cubic gallium monoarsenide, substitutional zirconium impurity at the gallium site (ZrGa), electrically neutral, paramagnetic with 1 unpaired e⁻
functional: r2SCAN meta-GGA
Zr displacement from the ideal lattice site: 0.00 angstrom